Compound  Space group  Functional  CBM effective mass [m0]
Sc2S2BrCl  #25  r2SCAN+rVV10  1.90
BiCu3Co4O12 (bismuth copper cobalt oxide)  #204  r2SCAN+U  2.20
orthorhombic indium molybdate  -  r²SCAN  8.50
RaAs2F12  #1  r2SCAN+rVV10  0.89
CsMnCl4 (cesium manganese chloride)  #12  r2SCAN+U+rVV10  13.00
AgInF4  P21/c  r²SCAN  0.48
SrCuCrSe3 (strontium copper chromium selenide)  #11  r²SCAN  2.40
Rb2CaCdP2 (rubidium calcium cadmium phosphide)  #72  r2SCAN+rVV10  0.24
C14H9ClF2O2S  #2  r2SCAN+rVV10  5.60
Sr2NbMoO6 (strontium niobium molybdenum oxide)  #225  r2SCAN+U  0.67
AlSiPS  #156  r2SCAN+rVV10  0.56
Sr2SnVO6 (strontium tin vanadium oxide)  #14  r2SCAN+U  3.60
HgLiSBr  #51  r2SCAN+rVV10  0.41
La2BaGeN4  #63  r²SCAN  0.48
C30H44S4  #2  r2SCAN+rVV10  15.00
Sr3Al2P4 (strontium aluminum phosphide)  #15  r²SCAN  0.76
TlPb2LaSe4 (thallium lead lanthanum selenide)  #10  r2SCAN+rVV10  0.54
gallium orthoarsenate (GaAsO4)  #63  r²SCAN  0.33
FrBiMnCl6 (francium bismuth manganese chloride)  #149  r2SCAN+U+rVV10  1.50
C34H28CaN2O8P2  #5  r2SCAN+rVV10  5.50
Ba2InTiTe5  Cmc21  r2SCAN+rVV10  8.80
GaNdGe2O7  #14  r²SCAN  0.38
Tl3BiPu2Se6 (thallium bismuth plutonium selenide)  #12  r2SCAN+rVV10  10.00
Ga2HfBr6  P-31m  r2SCAN+rVV10  5.00
Li6O(AsO4)I  F-43m  r²SCAN  0.54
Li2BaPa2O7 (lithium barium protactinium oxide)  #139  r²SCAN  17.00
sodium hexafluorotantalate (NaTaF6)  #225  r²SCAN  18.00
C17H14N2O3  #2  r2SCAN+rVV10  4.10
CaCdSnO4 (calcium cadmium tin oxide)  #74  r²SCAN  0.34
PmScS3 (promethium scandium sulfide)  #62  r²SCAN  2.00
HfZr3S8 (hafnium zirconium sulfide)  #166  r2SCAN+rVV10  0.61
Sr4SbS2  #63  r2SCAN+rVV10  0.39